Formula  Space group  Case  Functional  Result
Hf2WC3  P63/mmc  (10-10) surface  the study of adsorption in HSE06+D4 (starting from r2SCAN's structures)  hydrogen adsorption energy E_ads at the HSE06-D4 level -1.05 eV; nitrogen adsorption energy E_ads at the HSE06-D4 level -1.37 eV; E_ads(H) − E_ads(N) (HSE06+D4) 0.32 eV
yttrium aluminum carbide YAlC  Cmcm, #63  -  DFT-r2SCAN  crystal density 4.32 g/cm^3; energy relative to the most stable decomposition products 5 meV per atom; E_coh 5.62 eV atom⁻¹; DOS at the Fermi level 0.12 per eV per atom
PoO(TeO3)  P212121  -  r2SCAN+rVV10  formation enthalpy -1.1 eV atom⁻¹
nickel zinc germanide Ni₂ZnGe₃  R3̄m, #166  (0001) facet, no spin  DFT-r2SCAN  surface energy per unit area 0.8 J/m2
yttrium germanide Y₂Ge₅  Pmmn, #59  (001) facet  DFT-r2SCAN  surface energy per unit area 1.0 J/m2
SrBiO₂Cl  I4mm, #107  (001) facet  r2SCAN+rVV10  surface energy per unit area 0.4 J/m2
Cs₈Zn₈Mo₁₂O₄₇(O₂)  P1, #1  -  DFT-HSE06  calculated E_g^dir 4.84 eV; calculated E_g^SOC 4.84 eV
NaCuO2  C2/m  -  DFT-PBEsol  rigidity modulus 32 GPa; E-modulus 84 GPa